Q: What does PBEsol give for the band of the skeletal bend at CH bonded to two C and Hf (mixed with the skeletal bend at C bonded to three C and Hf; Hf-C stretch of CH bonded to two C and Hf; the 3rd highest in wavenumber of 3 such; one mode per cell) at the reacting site after the step O-H* + Hf(MeCp)2Me(OMe) → O-Hf(MeCp)Me(OMe)* + MeCpH on low-cristobalite SiO2(101) (single-silanol coverage: 4.9 nm⁻²) (1.6 nm² supercell) (remark: not checked against measurements; the product may have lower forms)?
A: The out-of-plane IR intensity per cell is 3.1 km/mol.